| Crystal | System | Functional | Remark | Result |
|---|---|---|---|---|
| bare Mo(110) surface | reaction Hf(NO3)4 → HfN4O12* (scission of its N-O bond), 1.12 nm² supercell, gas pressure 10 Pa | transition-state theory on r2SCAN+rVV10 | this method missed its lab check on sticking probabilities; a lower, reacted state exists; an upper limit; no saddle was found; other bonds change too | log10 of the net rate per site in s⁻¹ at 150 °C, ignoring competing reactions 4.1; log10 of the net rate per site in s⁻¹ at 250 °C, ignoring competing reactions 4.0; log10 of the net rate per site in s⁻¹ at 350 °C, ignoring competing reactions 4.0; log10 of the net rate per site in s⁻¹ at 450 °C, ignoring competing reactions 4.0 |
| pair of neutral Mn and Ta atoms in vacuum | energetically lowest electronic state obtained | scalar-relativistic r2SCAN | - | HOMO energy at 0.3 Å -5.51 eV; HOMO energy at 0.35 Å -5.52 eV; HOMO energy at 0.4 Å -5.10 eV; HOMO energy at 0.45 Å -3.67 eV; HOMO energy at 0.5 Å -3.52 eV; HOMO energy at 0.6 Å -3.16 eV |